Simulation summary

r2SCAN meta-GGA gives an O atom (bonded to 2 Ga and 2 Zn; 3.21 Å from the defect) at an O vacancy holding one H (charge +1; as H on metal; the missing O was bonded to 2 In and 2 Zn; nearest metals Zn at 1.8 Å, Zn at 1.8 Å, In at 2.6 Å, In at 2.7 Å and Ga at 2.8 Å) in InGaZnO$_{4}$ (amorphous, quench rate = 270 K/ps) (remark: not checked against measurements; a learned potential made the glass; without the cell's charged background, about 0.2 eV higher per unit of positive charge; with the core hole its sign may differ) an O 1s binding energy shift in the initial-state approximation, relative to the O mean in the pristine film of 0.81 eV and an initial-state contribution to the O 1s binding energy shift, referenced to the same atom with no defect present of 0.00 eV.